NH₂/NH₃-terminated GaN(0001) (3:1, one ligand on every top Ga) after NH₂-to-Br exchange at 8.6 sites/nm², 1.05 nm² surface cell by r²SCAN+rVV10 (remark: a rebuilt layer, which a real surface needn't reach; the polar slab has an unscreened field) -> mean net Bader charge before modification, lifted surface Ga atoms bonded to 2 added Br atoms 1.67 e, average Bader charge after modification on lifted surface Ga bonded to 2 added Br 1.57 e
hydroxylated monoclinic ZrO2(001), with 7.5 bridging OH per nm², after adsorbing 1.9 HCl per nm², 1.07 nm² cell by r²SCAN+rVV10 -> mean net atomic charge (Bader) before modification, surface Zr that gains 1 added Cl neighbors 2.65 e, mean Bader charge of surface Zr bonded to 1 added Cl, after modification 2.68 e, initial mean bond distance to back-bonded O neighbours, intact bonds, for surface Zr that takes up 1 added Cl 2.110 Å, average backbond length to O after the modification for surface Zr bound to 1 of the added Cl (intact backbonds only) 2.145 Å
Cu₂O(111), starting from the clean surface, with 0.8 O per nm² each exchanged for 2 Cl, 1.24 nm² surface cell by r²SCAN+rVV10 (remark: a rebuilt layer, which a real surface needn't reach; its electronic state is in doubt) -> mean net Bader charge before modification, lifted surface Cu atoms bonded to 2 added Cl atoms 0.32 e, average Bader charge after modification on lifted surface Cu bonded to 2 added Cl 0.51 e
Ge(111) with 1 ML on-top H (one per top Ge) and 1.6 O/nm² adsorbed, 1.25 nm² surface cell by r²SCAN+rVV10 -> mean net atomic charge (Bader) before modification, surface Ge that gains 1 added O neighbors 0.31 e, mean Bader charge of surface Ge bonded to 1 added O, after modification 0.64 e, initial mean bond distance to back-bonded Ge neighbors, intact bonds, for surface Ge that takes up 1 added O 2.438 Å, mean bond distance from surface Ge carrying 1 added O to its back-bonded Ge neighbours, intact bonds, after modification 2.441 Å
GaAs (110) surface, bare before adsorption, with 2.2 × 10¹⁴ O atoms/cm² adsorbed, 1.35 nm² surface cell by r²SCAN+rVV10 (remark: a rebuilt layer, which a real surface needn't reach) -> mean net Bader charge before modification, lifted surface As atoms bonded to 2 added O atoms -0.63 e, average Bader charge after modification on lifted surface As bonded to 2 added O 1.56 e
palladium (111) surface, bare before adsorption, with 3.8 × 10¹⁴ O atoms/cm² adsorbed, 0.79 nm² surface cell by r²SCAN+rVV10 (remark: its electronic state is in doubt; r2SCAN+rVV10's magnetism here may be an artefact) -> mean net atomic charge (Bader) before modification, surface Pd that gains 1 added O neighbors -0.04 e, mean Bader charge of surface Pd bonded to 1 added O, after modification 0.24 e, initial mean bond distance to back-bonded Pd neighbors, intact bonds, for surface Pd that takes up 1 added O 2.754 Å, mean bond distance from surface Pd carrying 1 added O to its back-bonded Pd neighbours, intact bonds, after modification 2.760 Å
initially bare CoSi2(111), ending in a Si-Co-Si trilayer, after adsorbing 16.4 Cl per nm², 1.10 nm² cell by r²SCAN+rVV10 (remark: a rebuilt layer, which a real surface needn't reach; r2SCAN+rVV10's magnetism here may be an artefact) -> mean net atomic charge (Bader) before modification, surface Co that gains 1 added Cl neighbors -1.02 e, mean Bader charge of surface Co bonded to 1 added Cl, after modification -0.54 e, initial mean bond distance to back-bonded Si neighbours, intact bonds, for surface Co that takes up 1 added Cl 2.291 Å, average backbond length to Si after the modification for surface Co bound to 1 of the added Cl (intact backbonds only) 2.329 Å
molybdenum (211) surface, bare before adsorption, with 8.3 × 10¹⁴ Br atoms/cm² adsorbed, 0.97 nm² surface cell by r²SCAN+rVV10 (remark: r2SCAN+rVV10's magnetism here may be an artefact) -> mean net atomic charge (Bader) before modification, surface Mo that gains 2 added Br neighbors -0.16 e, mean Bader charge of surface Mo bonded to 2 added Br, after modification 0.28 e, initial mean bond distance to back-bonded Mo neighbors, intact bonds, for surface Mo that takes up 2 added Br 2.644 Å, mean bond distance from surface Mo carrying 2 added Br to its back-bonded Mo neighbours, intact bonds, after modification 2.682 Å
initially bare α-MoO3(010), after replacing 5.4 O per nm² by 2 Cl each, 1.29 nm² cell by r²SCAN+rVV10 (remark: a rebuilt layer, which a real surface needn't reach; the slab may be too thin) -> mean net Bader charge before modification, lifted surface Mo atoms bonded to 3 added Cl atoms 2.80 e, average Bader charge after modification on lifted surface Mo bonded to 3 added Cl 2.56 e, ⟨d(Mo–O)⟩ before modification (unbroken back bonds, lifted surface Mo bound to 3 added Cl) 1.965 Å, final mean length of the Mo–O back bonds that survive modification, for surface Mo lifted and bonded to 3 added Cl 1.893 Å
initially unpassivated silicon (111), 2×2 adatom model with rest atoms, after adsorbing 10.4 iodine atoms per nm², 1.53 nm² surface cell by r²SCAN+rVV10 (remark: a rebuilt layer, which a real surface needn't reach) -> mean net atomic charge (Bader) before modification, surface Si that gains 1 added I neighbors 0.03 e, mean Bader charge of surface Si bonded to 1 added I, after modification 0.15 e, initial mean bond distance to back-bonded Si neighbors, intact bonds, for surface Si that takes up 1 added I 2.383 Å, mean bond distance from surface Si carrying 1 added I to its back-bonded Si neighbours, intact bonds, after modification 2.352 Å
HF-covered hexagonal La₂O₃(0001) (0.8 HF per nm², starting from the bare surface), 1.20 nm² surface cell by r²SCAN+rVV10 (remark: a rebuilt layer, which a real surface needn't reach) -> mean net atomic charge (Bader) before modification, surface O that gains 1 added H neighbors -1.38 e, mean Bader charge of surface O bonded to 1 added H, after modification -1.29 e